Simulation summary

| formula | symmetry | case | functional | remark | result |
|---|---|---|---|---|---|
| Ta2Co3Ni | R-3m | - | EAM (force field) | doubtful: the cell and its end members may not have kept one structure | enthalpy of mixing ΔH_mix from the Fd-3m end members TaCo2 and TaNi2 0.635 meV per atom |
| LuSbO4 | #88 | - | PBEsol | doubtful: two programs disagree under PBEsol | lowest zone-center optical phonon frequency (negative if imaginary) 40.07 cm^-1 |
| Sn4Si3C | #156 | (0001)-plane biaxial strain: +2.25%, cell clamped out of plane | HSE06 | - | computed band gap 0.00 eV |
| LaScTa2O8 | #5 | (100)-plane biaxial strain: -3% | r2SCAN+SOC | - | strain energy 22.88 meV per atom; average of the two in-plane principal stresses (tension taken as positive) -10.37 GPa |